First-principles data

We ran LAK on ZnRhCa2O6 [C2/m] (at 2.5 GPa) and found that its total magnetic moment per atom is 0.30 μ_B/atom.
We ran MVS on Pd9MoTa2 [P4/mmm] ((001) biaxial strain, ε_∥ = +3.6%, ε_⊥ = 0) and found that its total magnetic moment per atom is 0.36 μ_B/atom.